When hexagonal close-packed silver (biaxial ε∥ = -3%, (0001) plane) is calculated with SCC-DFTB (tight binding), the lowest zone-centre optic mode frequency (negative when imaginary) is 37.99 cm-1.